DFT results

formula & space group & method & density of states within about 0.4 eV of the Fermi energy [states/eV per atom] \\
\hline
monoclinic ZrNi₃Ge₂Si₂ & #6 & MGGAC & 0.404 \\